{"compound": "Ag2SbF8", "space_group": "C2/m", "system": "(100) surface, 10.0 Å film", "method": "DFT-r2SCAN", "surface energy [J/m2]": 0.17}
{"compound": "Ru6Nb2B", "space_group": "Fm-3m", "system": "(111) slab, 18.2 Å film", "method": "DFT-r2SCAN", "surface energy [J/m2]": 2.85}
{"compound": "In2Ag6Au3", "space_group": "C2/m", "system": "(100) slab, 8.7 Å film", "method": "DFT-HSE06", "remark": "doubtful: it includes the strain energy of another functional's geometry", "surface energy [J/m2]": 0.90}
{"compound": "RuLaSi2", "space_group": "P2_1/m", "system": "(010) slab, 8.2 Å film", "method": "DFT-PBEsol", "surface energy [J/m2]": 1.60}
{"compound": "SnPbMgSe3", "space_group": "P3m1", "system": "(11-20) slab, 6.2 Å film", "method": "DFT-r2SCAN", "surface energy [J/m2]": 0.47}
{"compound": "AgAu2RhMg4", "space_group": "R-3m", "system": "(11-20) slab, 11.3 Å film", "method": "PET-MAD-S 1.6 (machine-learned potential)", "surface energy [J/m2]": 1.10}
{"compound": "ZrPo", "space_group": "P6_3/mmc", "system": "(10-10) slab, 13.0 Å film", "method": "r²SCAN+SOC", "remark": "doubtful: it includes the strain energy of another functional's geometry", "surface energy [J/m2]": 0.23}
{"compound": "Zr2TiO6", "space_group": "P42/mnm", "system": "(101) surface, 8.5 Å film", "method": "DFT-r2SCAN", "surface energy [J/m2]": 1.18}
{"compound": "α-cristobalite germanium oxide", "space_group": "P4_12_12", "system": "(101) slab, 8.2 Å film", "method": "optB86b-vdW", "remark": "doubtful: it includes the strain energy of another functional's geometry", "surface energy [J/m2]": 0.51}
{"compound": "Al5Mn2V", "space_group": "I4/mmm", "system": "(100) slab, 3.8 Å film", "method": "DFT-PBEsol", "remark": "doubtful", "surface energy [J/m2]": 2.02}
{"compound": "ScPtIn2", "space_group": "Cmcm", "system": "(001) surface, 7.6 Å film", "method": "DFT-HSE06", "remark": "doubtful: it includes the strain energy of another functional's geometry", "surface energy [J/m2]": 1.31}
{"compound": "Zn2Rh3Mo", "space_group": "P4/mmm", "system": "(101) slab, 5.4 Å film", "method": "DFT (LDA)", "remark": "doubtful: it includes the strain energy of another functional's geometry", "surface energy [J/m2]": 2.52}